Calculated properties

- the sublimation Hf2(C5H12N3)6Cl2(s) → Hf2(C5H12N3)6Cl2(g) (C5H12N3 has SMILES CN(C)C(=[N-])N(C)C), molecular crystal, space group P-1, 1 formula unit per primitive cell: r2SCAN+rVV10//rev-vdW-DF2 (remark: the same calculation in rev-vdW-DF2 missed its lab check on differences between like compounds) electronic sublimation energy (no vibrational corrections) 262.5 kJ mol⁻¹, enthalpy of sublimation at 298 K, estimated as the static sublimation energy minus 2RT 257.6 kJ mol⁻¹
- a-In–Ga–Zn–O with cation ratio In:Ga:Zn = 3:1:1, O atom (neighbours In at 2.11 Å (which has 6 O), In at 2.13 Å (6 O), In at 2.14 Å (6 O), In at 2.40 Å (6 O)), pristine, quenched model 3, 1 eV broadening, energies calibrated against the measured ZnO peak: r2SCAN with a full core hole (remark: not checked against measurements; a learned potential made the glass) O K-edge absorption cross section at the 1st of 2 peaks 0.99 Mb, cross section at the 2nd of 2 maxima in the O K-edge NEXAFS 0.96 Mb